Computed values

* amorphous La0.5Tb0.5O1.09N0.27 on Si: dielectric-dependent PBE0 (remark: a learned potential made the glass; this method failed its lab check; 4f levels left out) computed gate dielectric bandgap 3.416 eV
* amorphous AlBO3 on InGaAs2: dielectric-dependent PBE0 (remark: a learned potential made the glass; this method failed its lab check) computed gate dielectric bandgap 8.479 eV
* a-Al0.6Ta0.4O1.9 in contact with single-layer MoS2: dielectric-dependent PBE0 (remark: a learned potential made the glass; this method failed its lab check) computed gate dielectric bandgap 6.488 eV
* amorphous Sc2O3 on Si: dielectric-dependent PBE0 (remark: a learned potential made the glass; this method failed its lab check) computed gate dielectric bandgap 5.777 eV
* a-Sc0.6Sr0.4O0.79N0.34 in contact with 4H-SiC: dielectric-dependent PBE0 (remark: a learned potential made the glass) computed gate dielectric bandgap 3.590 eV
* amorphous Ga0.5Ge0.5O1.5N0.17 on 4H-SiC: dielectric-dependent PBE0 (remark: a learned potential made the glass) computed gate dielectric bandgap 4.934 eV
* a-Ga2O3 in contact with SiGe: dielectric-dependent PBE0 (remark: a learned potential made the glass; this method failed its lab check) computed gate dielectric bandgap 4.686 eV
* a-Sc0.9Nd0.1O1.5 in contact with GaN: dielectric-dependent PBE0 (remark: a learned potential made the glass; 4f levels left out) computed gate dielectric bandgap 5.832 eV
* a-Hf0.9Be0.1O1.9 in contact with single-layer MoSe2: dielectric-dependent PBE0 (remark: a learned potential made the glass; this method failed its lab check) computed gate dielectric bandgap 6.090 eV
* amorphous Zr0.7La0.3O1.85 on 4H-SiC: dielectric-dependent PBE0 (remark: a learned potential made the glass) computed gate dielectric bandgap 5.729 eV
* amorphous La0.8Ba0.2O1.4 on SiGe: dielectric-dependent PBE0 (remark: a learned potential made the glass; this method failed its lab check) computed gate dielectric bandgap 4.751 eV
* a-Y0.7Ga0.3O1.5 in contact with GaN: dielectric-dependent PBE0 (remark: a learned potential made the glass) computed gate dielectric bandgap 5.532 eV
* amorphous Be0.7Hf0.3O1.3 on InGaAs2: dielectric-dependent PBE0 (remark: a learned potential made the glass; this method failed its lab check) computed gate dielectric bandgap 7.111 eV
* a-Hf0.7B0.3O1.85 in contact with single-layer MoS2: dielectric-dependent PBE0 (remark: a learned potential made the glass; this method failed its lab check) computed gate dielectric bandgap 6.815 eV
* a-Mg0.5Sr0.5O0.61N0.26 in contact with GaN: dielectric-dependent PBE0 (remark: a learned potential made the glass) computed gate dielectric bandgap 2.494 eV
* a-Mg0.7Si0.3O1.3 in contact with 4H-SiC: dielectric-dependent PBE0 (remark: a learned potential made the glass) computed gate dielectric bandgap 7.026 eV